Relaxed structures from a DFT study of these cases:
- an O vacancy with added H near the interface of amorphous HfO2 on amorphous Al2O3
- an O vacancy near the interface of amorphous HfO2 on amorphous Al2O3

They can include metastable forms and reference structures, such as a clean host or a free molecule. Learned potentials proposed many of the starting structures, and made any amorphous part.

A periodic cell (Al52HHf40O157, charge +1), relaxed in r2SCAN:
250
Lattice="11 0 0 0 11 0 0 0 23.3476" pbc="T T T"
Al 3.322 7.162 0.008
O 0.768 4.518 0.147
Hf 0.066 6.557 0.226
Hf 1.209 9.503 0.344
Hf 4.707 2.303 0.439
O 2.435 0.17 0.548
O 9.687 3.085 0.513
O 3.769 5.457 0.53
O 7.136 7.262 0.621
Hf 8.187 1.849 0.803
Hf 4.54 9.99 0.962
O 10.091 8.245 1.146
Hf 8.094 8.938 1.085
O 1.761 7.601 1.163
O 4.439 7.833 1.315
O 8.617 10.986 1.479
O 7.502 4.979 1.578
O 1.001 1.934 1.689
Hf 5.378 5.826 1.835
O 6.342 9.826 1.789
O 4.427 1.175 2.023
O 5.088 3.77 1.952
O 10.219 5.667 2.022
Hf 0.093 3.775 2.14
O 0.932 9.825 2.374
O 7.098 1.776 2.636
O 3.485 9.947 2.658
Hf 2.368 0.722 2.764
O 1.675 4.393 3.034
Hf 2.914 8.006 3.037
Hf 10.701 8.279 3.141
O 8.472 9.02 3.162
Hf 8.449 5.264 3.317
O 3.932 6.297 3.318
Hf 7.426 10.893 3.342
O 9.565 3.487 3.529
O 6.618 6.464 3.49
Hf 5.29 2.644 3.653
O 1.227 7.129 3.696
O 3.478 1.845 4.146
O 9.436 6.953 4.198
O 7.107 3.983 4.344
O 8.979 0.545 4.505
O 1.273 0.839 4.463
O 4.511 4.242 4.597
Hf 2.596 5.189 4.577
Hf 7.476 7.935 4.723
O 6.372 9.766 4.705
O 3.205 8.541 4.934
Hf 8.41 2.512 5.038
O 10.807 9.129 4.971
O 6.455 1.591 5.165
Hf 10.783 0.078 5.494
O 1.898 3.547 5.577
Hf 5.722 5.564 5.617
O 7.748 6.071 5.771
O 5.756 7.602 5.849
Hf 4.647 9.309 5.941
O 4.183 0.29 6.082
Hf 2.621 1.658 6.106
O 10.059 5.105 6.142
O 1.335 6.081 6.06
Hf 10.518 7.205 6.108
O 10.294 2.067 6.177
O 8.594 8.631 6.207
O 3.818 5.87 6.463
O 1.427 0.034 6.865
O 8.115 3.178 6.904
O 4.34 2.847 6.982
Hf 0.644 4.176 7.026
Hf 5.675 1.293 7.133
O 0.918 8.222 7.347
O 7.745 0.829 7.498
O 6.269 5.017 7.513
Hf 8.416 5.118 7.484
O 9.92 10.601 7.454
Hf 2.58 6.965 7.625
Hf 7.929 9.845 7.572
O 5.859 10.151 7.687
O 1.579 2.471 7.842
O 3.692 8.726 7.763
O 9.571 6.95 7.872
Hf 9.448 1.803 8.066
O 10.066 3.817 8.423
O 1.445 5.432 8.44
Hf 0.689 9.939 8.397
O 3.802 0.854 8.637
Hf 4.869 4.051 8.601
O 5.987 2.374 8.91
O 4.084 5.927 9.279
Hf 4.293 10.003 9.253
O 0.051 0.813 9.395
O 8.287 9.199 9.369
O 8.362 5.487 9.544
Hf 2.18 1.727 9.636
O 3.151 3.571 9.673
O 2.22 10.248 9.835
Hf 9.402 7.333 9.876
O 10.976 8.688 9.946
O 8.882 2.158 9.989
O 2.334 7.407 10.036
O 5.576 8.541 10.132
Hf 2.128 5.25 10.306
O 5.811 10.979 10.393
Hf 9.564 4.049 10.517
O 0.784 3.753 10.553
O 5.59 4.013 10.767
Hf 5.579 1.926 10.871
Hf 4.457 7.089 10.887
O 10.543 6.042 10.998
Hf 7.196 9.636 11.088
O 3.69 1.555 11.247
Hf 10.167 0.859 11.302
Hf 1.458 8.905 11.417
O 8.329 7.883 11.494
H 3.557 8.809 11.505
O 1.258 1.437 11.616
O 8.21 0.274 11.765
O 8.223 4.423 12.03
Al 6.494 4.755 12.047
O 3.174 5.904 12.034
O 6.106 6.494 12.009
O 10.144 2.71 12.116
O 10.929 10.105 12.12
Al 0.853 3.174 12.243
Al 2.726 1.22 12.733
O 6.44 2.083 12.694
Al 10.722 6.261 12.775
O 1.091 7.44 12.848
Al 7.447 7.327 12.974
O 6.779 9.099 13
O 0.62 4.768 13.101
O 2.117 10.421 13.174
Al 8.091 1.335 13.334
O 2.232 2.916 13.366
O 9.043 6.324 13.542
O 4.223 0.631 13.641
O 9.8 0.737 13.668
Al 2.731 6.59 13.651
O 6.558 4.599 13.84
Al 0.308 10.669 13.879
Al 8.345 4.541 13.97
O 3.528 8.189 13.987
Al 5.595 1.546 14.197
O 8.607 2.808 14.294
Al 3.553 10.009 14.272
O 6.994 0.475 14.523
O 4.351 5.87 14.488
Al 1.508 4.079 14.688
O 6.733 7.296 14.734
Al 6.807 9.713 14.675
O 0.855 1.191 14.867
Al 10.199 2.113 14.911
Al 4.881 7.532 15.028
Al 5.37 4.614 15.126
O 1.926 5.827 15.082
O 10.806 9.624 15.208
O 10.817 3.797 15.342
O 5.151 9.497 15.299
O 5.201 2.813 15.377
O 8.207 9.17 15.607
O 8.403 5.196 15.786
O 3.028 10.791 15.775
Al 8.192 7.289 15.884
Al 2.169 1.334 16.046
O 2.385 3.186 15.993
O 9.968 7.066 16.194
O 9.634 1.197 16.315
Al 10.229 5.173 16.432
Al 9.305 10.399 16.354
Al 0.044 8.44 16.501
O 4.303 7.352 16.691
Al 2.253 6.246 16.821
O 5.84 4.886 16.875
Al 4.331 10.3 16.996
Al 5.493 2.406 17.148
O 1.616 7.915 17.146
O 5.274 0.735 17.275
Al 7.627 4.65 17.327
O 7.237 2.841 17.353
O 0.707 5.494 17.355
O 7.354 7.171 17.483
Al 8.502 1.646 17.561
O 10.335 9.682 17.631
O 8.002 10.966 17.605
O 2.474 1.542 17.751
Al 2.53 3.381 17.786
Al 5.612 7.632 17.82
O 9.568 4.363 17.924
O 3.185 5.174 17.901
O 5.526 9.351 18.033
O 2.958 10.068 18.202
O 4.402 3.165 18.414
Al 4.9 4.984 18.452
Al 2.118 8.652 18.68
Al 6.883 10.24 18.712
O 1.161 3.539 18.953
Al 0.149 5.045 19.034
O 9.128 2.046 19.13
O 7.611 5.123 19.067
O 5.324 6.587 19.179
Al 10.695 10.372 19.231
Al 2.688 0.503 19.254
Al 8.011 6.965 19.269
O 9.736 6.862 19.495
O 7.658 8.852 19.516
O 0.859 0.626 19.561
Al 8.815 3.835 19.582
O 0.68 8.983 19.666
O 3.067 7.921 19.94
O 1.124 6.252 19.957
O 6.711 0.431 20.092
Al 1.004 2.301 20.202
O 2.757 1.991 20.29
O 5.363 4.439 20.269
Al 3.985 3.211 20.385
Al 0.009 7.553 20.447
O 9.454 10.778 20.391
Al 8.273 1.28 20.535
O 10.263 4.229 20.542
O 3.795 10.648 20.536
Al 2.697 6.311 20.771
O 7.845 3.044 20.867
Al 5.73 6.094 20.984
O 7.28 6.974 21.014
O 2.994 4.535 21.12
Al 3.991 8.894 21.137
Al 7.259 8.715 21.228
Al 5.293 0.319 21.258
O 5.078 2.249 21.421
Al 6.391 3.498 21.645
O 5.675 9.38 21.557
O 4.334 6.976 21.716
O 0.49 2.418 21.915
Al 9.562 10.631 22.136
O 0.075 8.091 22.157
O 8.494 1.015 22.313
Al 10.387 3.874 22.346
O 6.388 5.104 22.422
O 1.951 6.354 22.42
O 8.408 9.311 22.441
O 9.457 5.545 22.72
O 3.123 8.975 22.776
Al 2.521 4.571 22.896
O 0.095 10.96 22.898
O 5.184 0.411 23.039
O 2.837 2.808 23.237
Al 1.362 1.558 23.29
O 6.638 2.733 23.303
Al 7.788 5.738 23.315

A periodic cell (Al52HHf40O157, charge +2, net moment 1 μB), relaxed in r2SCAN:
250
Lattice="11 0 0 0 11 0 0 0 23.3476" pbc="T T T"
Al 3.305 7.152 0.005
O 0.748 4.508 0.146
Hf 0.051 6.539 0.233
Hf 1.183 9.469 0.318
Hf 4.681 2.299 0.433
O 9.666 3.084 0.51
O 3.749 5.443 0.527
O 2.414 0.144 0.551
O 7.113 7.257 0.651
Hf 8.162 1.854 0.828
Hf 4.499 9.989 0.961
Hf 8.069 8.937 1.082
O 1.749 7.582 1.16
O 10.056 8.22 1.155
O 4.408 7.818 1.325
O 8.575 10.988 1.509
O 7.475 4.967 1.579
O 0.957 1.911 1.664
Hf 5.35 5.811 1.822
O 6.303 9.817 1.779
O 4.399 1.152 2.014
O 5.055 3.754 1.955
O 10.184 5.641 2.028
Hf 0.051 3.743 2.121
O 0.909 9.795 2.366
Hf 2.29 0.667 2.726
O 7.061 1.778 2.678
O 3.465 9.92 2.688
O 1.659 4.383 2.966
Hf 2.878 7.985 3.037
Hf 10.662 8.264 3.144
O 8.413 9.009 3.171
Hf 8.429 5.253 3.304
O 3.911 6.284 3.341
Hf 7.343 10.87 3.333
O 9.511 3.46 3.518
O 6.585 6.438 3.502
Hf 5.206 2.603 3.64
O 1.179 7.096 3.666
O 3.376 1.801 4.094
O 9.382 6.946 4.201
O 1.135 0.812 4.398
O 7.046 3.994 4.355
O 8.866 0.528 4.537
Hf 2.516 5.159 4.529
O 4.437 4.212 4.562
Hf 7.418 7.931 4.728
O 6.293 9.737 4.712
Hf 8.324 2.503 5.02
O 3.117 8.434 4.984
O 10.735 9.108 4.979
O 6.356 1.582 5.191
Hf 10.67 0.063 5.477
O 1.756 3.516 5.492
Hf 5.704 5.539 5.519
O 7.695 6.074 5.797
O 5.652 7.544 5.817
Hf 4.565 9.266 5.944
Hf 2.483 1.604 5.99
O 1.277 6.074 6.038
O 4.055 0.223 6.068
O 9.972 5.092 6.139
Hf 10.434 7.184 6.114
O 10.215 2.057 6.189
O 8.507 8.624 6.234
O 3.752 5.611 6.582
O 1.302 0.025 6.816
O 4.15 2.728 6.755
O 8.045 3.155 6.899
Hf 0.55 4.134 6.976
Hf 5.538 1.25 7.13
O 0.821 8.214 7.351
O 6.182 4.976 7.464
Hf 8.329 5.092 7.506
O 9.781 10.624 7.478
O 7.577 0.826 7.638
Hf 2.475 6.971 7.627
Hf 7.815 9.829 7.601
O 5.758 10.086 7.683
O 1.575 2.474 7.796
O 3.628 8.687 7.796
O 9.503 6.917 7.888
Hf 9.316 1.806 8.073
Hf 4.454 4.163 8.127
O 9.999 3.802 8.417
O 1.407 5.355 8.392
Hf 0.575 9.96 8.368
O 3.797 0.84 8.657
O 5.738 2.591 8.78
O 3.937 5.973 9.174
Hf 4.158 9.992 9.281
O 10.982 0.873 9.37
O 8.01 9.034 9.371
Hf 2.139 1.81 9.611
O 8.307 5.471 9.597
O 3.149 3.634 9.672
O 2.112 10.278 9.745
Hf 9.349 7.322 9.883
O 1.992 7.423 9.924
O 10.779 8.823 9.928
O 8.773 2.187 10.011
Hf 1.976 5.378 10.29
O 5.797 10.956 10.4
O 0.778 3.712 10.505
Hf 9.569 4.011 10.525
O 5.321 8.344 10.628
Hf 5.512 1.996 10.668
O 5.561 4.209 10.95
Hf 4.966 6.199 10.903
O 10.608 6.048 10.952
O 3.692 1.59 11.188
Hf 7.22 9.673 11.198
Hf 10.224 0.811 11.293
H 4.62 8.688 11.263
Hf 1.416 8.885 11.313
O 1.296 1.411 11.577
O 8.425 7.955 11.575
O 8.239 0.285 11.796
O 3.319 5.968 11.93
O 10.2 2.644 12.105
Al 0.905 3.142 12.21
O 8.405 4.356 12.156
O 6.466 6.257 12.192
O 10.969 10.106 12.15
Al 6.679 4.383 12.317
O 6.446 2.328 12.575
Al 2.776 1.2 12.696
Al 10.818 6.26 12.745
O 1.205 7.421 12.789
O 0.759 4.779 13.001
Al 7.621 7.301 13.062
O 6.827 9.084 13.067
O 2.168 10.466 13.213
Al 8.206 1.389 13.337
O 2.278 2.886 13.343
O 4.323 0.652 13.541
O 9.204 6.319 13.584
Al 2.843 6.645 13.595
O 9.854 0.72 13.714
O 3.664 8.234 13.892
Al 0.379 10.68 13.908
Al 5.629 1.661 14.095
O 6.734 4.517 14.069
Al 8.534 4.56 14.115
Al 3.649 10.055 14.244
O 8.701 2.799 14.343
O 7.003 0.568 14.418
O 4.47 5.879 14.402
Al 1.58 4.117 14.65
Al 6.863 9.809 14.689
O 6.849 7.282 14.784
O 0.907 1.215 14.896
Al 10.283 2.118 14.948
O 2.036 5.866 15.027
Al 4.992 7.555 14.981
Al 5.42 4.63 15.192
O 10.878 9.646 15.239
O 10.859 3.878 15.272
O 5.222 9.524 15.302
O 5.201 2.8 15.402
O 8.253 9.249 15.623
O 3.162 10.885 15.744
O 8.514 5.222 15.862
Al 2.242 1.384 16.034
O 2.423 3.231 15.975
Al 8.246 7.379 15.967
O 10.012 7.121 16.251
O 9.72 1.237 16.371
Al 9.376 10.442 16.393
Al 10.303 5.226 16.464
Al 0.108 8.474 16.535
O 4.335 7.326 16.624
Al 2.366 6.289 16.79
O 5.894 4.919 16.908
Al 4.369 10.334 17.013
Al 5.55 2.384 17.173
O 1.68 7.938 17.152
O 7.289 2.868 17.344
O 0.811 5.513 17.324
O 5.395 0.705 17.414
Al 7.675 4.676 17.352
O 7.37 7.21 17.513
O 8.051 0.003 17.62
Al 8.556 1.68 17.59
O 2.557 1.578 17.736
O 10.385 9.703 17.661
Al 2.589 3.418 17.771
Al 5.611 7.623 17.808
O 3.254 5.187 17.888
O 9.676 4.41 17.976
O 5.515 9.334 18.021
O 2.965 10.1 18.176
O 4.459 3.17 18.418
Al 4.953 4.981 18.48
Al 2.145 8.682 18.694
Al 6.835 10.319 18.674
O 1.23 3.55 18.945
Al 0.228 5.038 19.011
O 7.661 5.152 19.079
Al 2.711 0.53 19.243
O 9.142 2.097 19.165
O 5.339 6.596 19.183
Al 8.01 7.029 19.291
Al 10.72 10.397 19.26
O 0.881 0.665 19.527
O 9.72 6.976 19.534
O 7.617 8.92 19.512
Al 8.867 3.886 19.62
O 0.726 9.023 19.706
O 1.138 6.288 19.934
O 3.099 7.93 19.933
O 6.717 0.472 20.109
Al 1.028 2.322 20.201
O 2.78 1.999 20.3
O 5.392 4.451 20.281
Al 4.006 3.221 20.391
O 9.475 10.819 20.41
Al 0.029 7.586 20.46
O 3.805 10.655 20.524
Al 8.282 1.314 20.558
O 10.332 4.265 20.553
Al 2.707 6.321 20.766
O 7.902 3.097 20.93
Al 5.734 6.115 20.997
O 7.269 7.015 21.023
O 3.004 4.542 21.113
Al 3.995 8.907 21.142
Al 7.248 8.761 21.216
Al 5.295 0.333 21.264
O 5.093 2.267 21.437
O 5.665 9.401 21.588
Al 6.409 3.514 21.668
O 4.327 6.979 21.726
O 0.475 2.407 21.904
O 0.098 8.107 22.184
Al 9.547 10.649 22.151
O 8.468 1.019 22.341
Al 10.377 3.869 22.341
O 6.379 5.124 22.439
O 1.936 6.341 22.411
O 8.404 9.32 22.447
O 9.441 5.549 22.724
O 3.105 8.969 22.773
Al 2.502 4.56 22.885
O 0.082 10.964 22.911
O 5.15 0.414 23.043
O 2.81 2.794 23.226
Al 1.336 1.536 23.272
O 6.621 2.741 23.329
Al 7.778 5.747 23.327

A periodic cell (Al52HHf40O157, charge +1), relaxed in r2SCAN:
250
Lattice="11 0 0 0 11 0 0 0 23.3476" pbc="T T T"
Al 3.314 7.152 0.028
O 0.758 4.506 0.154
Hf 0.057 6.539 0.251
Hf 1.191 9.476 0.337
Hf 4.692 2.281 0.44
O 9.673 3.076 0.515
O 3.757 5.439 0.534
O 2.421 0.147 0.552
O 7.133 7.258 0.641
Hf 8.166 1.845 0.831
Hf 4.507 9.986 0.994
Hf 8.075 8.943 1.095
O 1.751 7.586 1.179
O 10.058 8.217 1.161
O 4.419 7.814 1.346
O 8.588 10.982 1.495
O 7.475 4.961 1.592
O 0.973 1.917 1.67
Hf 5.349 5.795 1.847
O 6.311 9.816 1.806
O 4.407 1.124 2.014
O 5.055 3.736 1.96
O 10.181 5.623 2.024
Hf 0.055 3.743 2.139
O 0.888 9.829 2.36
O 7.055 1.76 2.645
Hf 2.313 0.681 2.74
O 3.445 9.908 2.704
O 1.65 4.386 3.005
Hf 2.885 7.971 3.089
Hf 10.657 8.304 3.157
O 8.427 9.016 3.181
Hf 8.433 5.247 3.328
O 3.9 6.257 3.336
Hf 7.345 10.872 3.377
O 9.522 3.457 3.534
O 6.588 6.427 3.505
Hf 5.246 2.594 3.658
O 1.163 7.132 3.702
O 3.413 1.813 4.102
O 9.404 6.942 4.189
O 1.19 0.815 4.414
O 7.051 3.959 4.35
O 8.919 0.528 4.506
O 4.473 4.207 4.581
Hf 2.559 5.113 4.567
Hf 7.439 7.913 4.733
O 6.318 9.71 4.735
Hf 8.344 2.485 5.038
O 3.169 8.39 5.027
O 10.758 9.124 4.991
O 6.406 1.523 5.151
Hf 10.713 0.08 5.482
O 1.796 3.494 5.531
Hf 5.744 5.512 5.569
O 7.749 6.017 5.757
O 5.7 7.514 5.844
Hf 2.55 1.597 6.026
Hf 4.599 9.242 6.031
O 4.09 0.195 6.053
O 1.359 6.041 6.072
Hf 10.496 7.169 6.107
O 10.254 2.046 6.196
O 10.059 5.101 6.171
O 8.544 8.591 6.221
O 3.825 5.589 6.628
O 1.349 0.03 6.834
O 4.218 2.717 6.8
O 8.095 3.173 6.89
Hf 0.631 4.135 7.054
Hf 5.572 1.19 7.185
O 0.878 8.179 7.336
O 9.836 10.604 7.439
O 6.251 5.001 7.51
Hf 8.397 5.098 7.515
O 7.65 0.814 7.551
Hf 7.865 9.817 7.58
Hf 2.55 6.927 7.654
O 5.836 10.048 7.672
O 1.66 2.47 7.839
O 9.536 6.947 7.879
O 3.685 8.655 7.877
Hf 9.362 1.792 8.067
Hf 4.562 4.129 8.224
Hf 0.593 9.905 8.342
O 10.036 3.796 8.422
O 1.442 5.361 8.48
O 3.928 0.75 8.664
O 5.9 2.554 8.725
O 3.808 5.872 9.222
O 10.975 0.84 9.352
O 8.153 9.137 9.378
Hf 4.217 9.894 9.498
Hf 2.164 1.597 9.607
O 8.39 5.493 9.591
O 2.085 10.334 9.698
O 3.507 3.19 9.773
Hf 9.364 7.377 9.882
O 1.992 7.533 9.936
O 10.814 8.832 9.944
O 8.865 2.18 10.011
O 5.533 8.369 10.348
O 5.823 0.025 10.388
Hf 1.851 5.604 10.444
O 0.874 3.76 10.494
Hf 9.585 4.019 10.527
Hf 5.189 2.11 10.552
O 5.594 4.417 10.694
Hf 4.972 6.449 10.821
O 10.662 6.081 10.954
Hf 7.133 9.664 11.129
O 3.591 1.113 11.193
Hf 10.184 0.854 11.265
H 3.429 9.242 11.27
Hf 1.444 8.992 11.363
O 1.244 1.406 11.588
O 8.402 7.933 11.556
O 8.217 0.325 11.823
O 3.329 6.064 11.924
O 10.226 2.693 12.122
O 8.309 4.319 12.092
O 10.926 10.13 12.148
Al 0.943 3.161 12.163
Al 6.554 4.404 12.208
O 6.381 6.292 12.2
O 6.017 2.523 12.459
Al 2.704 1.14 12.723
Al 10.806 6.284 12.764
O 1.188 7.449 12.768
O 0.805 4.819 12.966
Al 7.573 7.313 13.035
O 6.811 9.096 13.045
O 2.107 10.405 13.228
O 2.298 2.89 13.308
Al 8.242 1.303 13.369
O 9.178 6.289 13.544
Al 2.853 6.654 13.6
O 4.204 0.672 13.663
O 9.848 0.698 13.765
Al 0.349 10.663 13.908
Al 5.522 1.745 14.014
O 6.687 4.529 14.003
Al 8.462 4.542 14.034
O 3.626 8.239 13.951
O 6.903 0.628 14.327
O 8.672 2.782 14.294
Al 3.602 10.039 14.282
O 4.446 5.9 14.43
Al 1.592 4.109 14.624
Al 6.818 9.858 14.643
O 6.834 7.288 14.78
O 0.916 1.214 14.866
Al 10.282 2.132 14.927
O 2.014 5.867 15.021
Al 4.978 7.572 14.998
O 10.865 3.872 15.235
Al 5.421 4.65 15.172
O 5.209 9.541 15.311
O 10.852 9.644 15.253
O 5.175 2.839 15.391
O 8.215 9.301 15.59
O 8.5 5.178 15.82
O 3.074 10.8 15.796
Al 2.233 1.357 16.033
O 2.407 3.213 15.965
Al 8.215 7.427 15.95
O 9.974 7.13 16.228
O 9.714 1.256 16.362
Al 10.272 5.208 16.427
Al 9.371 10.455 16.378
Al 0.084 8.469 16.547
O 4.335 7.36 16.646
Al 2.329 6.284 16.782
O 5.894 4.937 16.896
Al 4.358 10.319 17.021
Al 5.528 2.391 17.139
O 1.658 7.936 17.162
O 7.27 2.862 17.334
Al 7.671 4.663 17.326
O 0.769 5.523 17.309
O 5.345 0.721 17.365
O 7.371 7.235 17.509
O 8.041 0.013 17.61
Al 8.546 1.688 17.582
O 2.535 1.57 17.737
O 10.36 9.706 17.664
Al 2.578 3.408 17.761
Al 5.612 7.637 17.821
O 9.656 4.388 17.949
O 3.236 5.188 17.864
O 5.529 9.35 18.047
O 2.973 10.088 18.215
O 4.446 3.178 18.403
Al 4.939 4.988 18.459
Al 2.139 8.672 18.705
Al 6.873 10.297 18.693
O 1.215 3.561 18.932
Al 0.205 5.053 19.002
O 7.66 5.152 19.056
O 9.139 2.09 19.157
O 5.328 6.595 19.181
Al 2.707 0.529 19.254
Al 8.027 7.014 19.278
Al 10.715 10.398 19.263
O 0.875 0.665 19.538
O 9.745 6.924 19.512
O 7.669 8.912 19.517
Al 8.857 3.879 19.607
O 0.708 9.012 19.702
O 1.148 6.277 19.938
O 3.088 7.932 19.954
O 6.721 0.466 20.103
Al 1.022 2.334 20.196
O 2.775 2.011 20.289
O 5.391 4.447 20.273
Al 4.008 3.222 20.387
O 9.473 10.821 20.413
O 10.322 4.252 20.546
Al 0.031 7.569 20.465
Al 8.281 1.313 20.555
O 3.793 10.662 20.552
Al 2.711 6.32 20.783
O 7.889 3.092 20.91
Al 5.738 6.11 20.993
O 7.277 7.005 21
O 3.009 4.541 21.12
Al 7.265 8.747 21.218
Al 3.996 8.907 21.156
Al 5.301 0.324 21.267
O 5.092 2.259 21.433
O 5.679 9.393 21.553
Al 6.407 3.509 21.667
O 4.337 6.975 21.733
O 0.485 2.412 21.907
O 0.093 8.091 22.184
Al 9.548 10.651 22.157
O 8.47 1.023 22.334
Al 10.383 3.87 22.349
O 6.396 5.121 22.43
O 1.945 6.343 22.426
O 8.408 9.319 22.449
O 9.448 5.541 22.727
O 3.121 8.965 22.792
Al 2.511 4.557 22.895
O 0.09 10.96 22.905
O 5.168 0.393 23.048
O 2.825 2.791 23.231
Al 1.345 1.538 23.278
O 6.624 2.737 23.322
Al 7.786 5.736 23.345
